Simulation summary

| Crystal | Method | Remark | Minimum energy thermochemically required for the reaction at 0 K [eV] |
|---|---|---|---|
| gas-phase ion-pair formation e⁻ + GeMe2(SiH3) → GeMe2⁺ + SiH3⁻ + e⁻ | CCSD(T)//ωB97X-D3(BJ) | not checked against measurements | 8.49 |